Calculated properties

- c-In₂O₃, vanadium substitutional on indium, charge +1, spin 1/2, on the In site with 6 O at a mean 2.19 Å, about C2 symmetry, nucleus: In with 6 O at 2.11 to 2.26 Å, 3.83 Å from the atom with the most spin, mean of 2 alike: HSE06 ¹¹⁵In nuclear quadrupole coupling constant -153 MHz, asymmetry parameter of the electric-field-gradient (EFG) tensor 0.27, net spin within the atom's Voronoi cell 0.001 electrons, l = 0 projected spin population in the atom's PAW sphere 0.001 electrons